First-principles data

formula  symmetry  method  result
CoAg7  Fmmm, No. 69  r²SCAN+rVV10  mean atomic volume 16.4 Å^3/atom
LiNbOsPb  F-43m  mBEEF  CBM effective mass 0.43 m_e